Calculated properties

Formula  Space group  Functional  Result
Ga3 Ir4 La2 Sb1  P-4m2, No. 115  DFT (r2SCAN)  electron occupation of the 4s subshell per gallium atom 1.2; gallium 4s band centre (filled states only, Fermi level at zero) -7.01 eV; electron occupation of the 4p subshell per gallium atom 2.1; gallium 4p band centre (filled states only, Fermi level at zero) -3.32 eV; electron occupation of the 5s subshell per antimony atom 1.4; antimony 5s band centre (filled states only, Fermi level at zero) -10.37 eV
Y8SiBi5  I-4  r²SCAN+rVV10  electron occupation of the 4d subshell per yttrium atom 2.1; yttrium 4d band centre (filled states only, Fermi level at zero) -2.30 eV; electron occupation of the 3p subshell per silicon atom 3.2; silicon 3p band centre (filled states only, Fermi level at zero) -2.25 eV; electron occupation of the 6s subshell per bismuth atom 1.6; bismuth 6s band centre (filled states only, Fermi level at zero) -11.47 eV